First-principles data

the study of adsorption in HSE06 (starting from r2SCAN+rVV10's structures) gives the (10-1) surface of ThRh2As in P21/c a hybrid-DFT (HSE06) adsorption energy for *C of 2.38 eV.